Simulation summary

Within r²SCAN, LiBaGdO3 (Cmcm) is found to have a C44 of 14.9 GPa, a C55 of 66.1 GPa and a C66 of 40.4 GPa.
C15H16AgN3O3S (#2) was studied in r²SCAN+rVV10, where its C24 equals 0.7 GPa, its C25 equals 2.1 GPa, its C26 equals -3.3 GPa, its C34 equals -0.3 GPa, its C35 equals 12.8 GPa and its C36 equals 0.1 GPa.
Zn2GaV3O11 (#2) was studied in r²SCAN, where its C11 equals 218 GPa, its C12 equals 105 GPa, its C13 equals 112 GPa, its C22 equals 210 GPa, its C23 equals 101 GPa and its C33 equals 181 GPa.
Sc2In (P63/mmc) was studied in r²SCAN, where its C11 equals 131 GPa, its C12 equals 64.0 GPa, its C13 equals 27.3 GPa, its C33 equals 140 GPa and its C44 equals 44.2 GPa.
AgAuSe2 (#14) was studied in r²SCAN, where its C44 equals 18.2 GPa, its C55 equals 21.1 GPa, its C66 equals 24.9 GPa, its C15 equals -6.5 GPa, its C25 equals 1.4 GPa and its C35 equals -16.5 GPa.
Within r²SCAN, Hf2ZrIrN (#63) is found to have a C44 of 76.2 GPa, a C55 of 125 GPa and a C66 of 121 GPa.
Sr3Cu2Zn2As4 (P-3m1) was studied in r²SCAN, where its C11 equals 140 GPa, its C12 equals 34.6 GPa, its C13 equals 30.4 GPa, its C33 equals 103 GPa, its C44 equals 33.8 GPa and its C14 equals -3.6 GPa.
Heusler LuAu2In was studied in r²SCAN, where its C11 equals 122 GPa, its C12 equals 103 GPa and its C44 equals 41.1 GPa.
Within r²SCAN+rVV10, SrSnOTe (Pnma) is found to have a C44 of 27.7 GPa, a C55 of 28.0 GPa and a C66 of 33.1 GPa.
Within r²SCAN+rVV10, C6H6As2Cl4N2 (#2) is found to have a C44 of 7.4 GPa, a C55 of 7.8 GPa, a C66 of 3.3 GPa, a C14 of -1.4 GPa, a C15 of 0.7 GPa and a C16 of -0.2 GPa.
Within r²SCAN, Mg2AgAl3 (P63/mmc) is found to have a C11 of 122 GPa, a C12 of 58.0 GPa, a C13 of 42.6 GPa, a C33 of 146 GPa and a C44 of 27.9 GPa.
KSe3 (#5) was studied in r²SCAN+rVV10, where its C46 equals -1.3 GPa.
Ca2TiWO6 (#2) was studied in r²SCAN+U, where its C44 equals 42.3 GPa, its C55 equals 50.9 GPa, its C66 equals 129 GPa, its C14 equals 1.0 GPa, its C15 equals -21.2 GPa and its C16 equals 5.0 GPa.
CuAlOTe (#129) was studied in r²SCAN (remark: elastically unstable), where its C11 equals 134 GPa, its C12 equals 88.9 GPa, its C13 equals 25.9 GPa, its C33 equals 108 GPa, its C44 equals -34.8 GPa and its C66 equals 73.4 GPa.
Within r²SCAN, MgAg4Sb (C2/m) is found to have a C46 of -7.4 GPa.
Within r²SCAN+U+rVV10, Mn(SO4)2 (#12) is found to have a C46 of -2.2 GPa.
Within r²SCAN, post-perovskite CaPtO3 is found to have a C44 of 71.8 GPa, a C55 of 50.6 GPa and a C66 of 93.0 GPa.
SrV4O9 (#85) was studied in r²SCAN+U, where its C11 equals 195 GPa, its C12 equals 54.5 GPa, its C13 equals 32.4 GPa, its C33 equals 35.9 GPa, its C44 equals 38.4 GPa and its C66 equals 55.3 GPa.
MnGeAsO (#129) was studied in r²SCAN+rVV10 (remark: elastically unstable), where its C11 equals 57.2 GPa, its C12 equals 83.4 GPa, its C13 equals 12.3 GPa, its C33 equals 44.6 GPa, its C44 equals 13.4 GPa and its C66 equals 75.5 GPa.
Within r²SCAN+rVV10, VTe2 (#12) is found to have a C11 of 47.8 GPa, a C12 of 28.4 GPa, a C13 of 23.7 GPa, a C22 of 88.5 GPa, a C23 of 22.9 GPa and a C33 of 70.1 GPa.
Within r²SCAN+rVV10, BaSrZnAs2 (#36) is found to have a C44 of 22.7 GPa, a C55 of 34.7 GPa and a C66 of 39.0 GPa.
Within r²SCAN, Fe3Ni (#123) (remark: elastically unstable) is found to have a C11 of 191 GPa, a C12 of 225 GPa, a C13 of 149 GPa, a C33 of 237 GPa, a C44 of 99.4 GPa and a C66 of 93.4 GPa.
Within r²SCAN, GdNb2O6 (#2) is found to have a C45 of 16.2 GPa, a C46 of -0.9 GPa and a C56 of -10.2 GPa.
CsLaZnTe3 (#63) was studied in r²SCAN+rVV10, where its C11 equals 46.7 GPa, its C12 equals 13.3 GPa, its C13 equals 8.3 GPa, its C22 equals 23.5 GPa, its C23 equals 9.8 GPa and its C33 equals 59.2 GPa.